Simulation summary

Crystal, Space group, System, Theory, Remark, Magnetization M [Bohr magnetons per atom], measured
LiFeS₂, "P3̄m1, no. 164", -, DFT-PBE, -, 0.25, -
Co5Pd3Si2Ge2, Pmm2, -, DFT-PBE, -, 0.14, -
CdMnSSe, "R3m, no. 160", -, DFT (LDA), not the ground state, 1.22, -
alpha-bismuth ferrite, -, -, PW91, -, 0.00, "BiFeO3 (perovskite): saturation moment per atom 0.01 μB (in a saturating field, 5 K, weak ferromagnetism of canted antiferromagnet, epitaxial film, SQUID magnetometry)"
Fe₄As₂O₉, "P2₁/c, no. 14", -, DFT-r2SCAN, -, 0.00, -
RuFeBr₆, -, two-dimensional crystal, DFT-HSE06, doubtful, 0.50, -
Fe₂Pt₃Ni₃, "P4mm, no. 99", under biaxial strain of +2% in the (001) plane, DFT-PBE, -, 1.15, -
NiPd, "R3̄m, no. 166", -, DFT-r2SCAN, -, 0.57, -
Mn3Co3Ga2N2, Pmmm, -, DFT-PBE, -, 0.19, -
vanadium disulfide (VS₂), -, two-dimensional crystal, DFT-PBEsol, -, 0.29, -
manganese mononitride (MnN), "Fm3̄m, no. 225", -, DFT-PBE, not the ground state, 1.31, -
MnP-type iron arsenide, -, external pressure of 20 GPa, DFT-r2SCAN, -, 0.00, -